{"compound": "W0.25Mo0.75Se2/MoS2 bilayer", "method": "r2SCAN+rVV10", "interlayer adhesion energy [meV Å⁻²]": 17.5, "vdW gap width [Å]": 3.48, "interfacial dipole [eV]": -0.0425}